[rev-vdW-DF2] single Pd_ad on clean Al₂O₃(0001) (α phase) (remark: the same calculation in r2SCAN+rVV10 missed its lab check on barriers): ΔE_hop, easy direction = 0.250 eV
[PBEsol] gold adatom on tantalum (100) (remark: the same calculation in r2SCAN+rVV10 missed its lab check on barriers): ΔE_hop, easy direction = 0.637 eV
[RPBE] a single Zn adatom on bare NiSi(010), in the setting Pnma, whose b is the shortest axis (remark: the same calculation in r2SCAN+rVV10 missed its lab check on barriers; probably depends on the cell's size; the thin slab distorts; the surface is metastable, as it has a lower form): ΔE_hop, easy direction = 0.266 eV, adatom migration barrier for hopping in the second most favourable direction = 0.847 eV
[r2SCAN+rVV10] gold adatom on iridium (100) (remark: this method missed its lab check on barriers): ΔE_hop, easy direction = 0.597 eV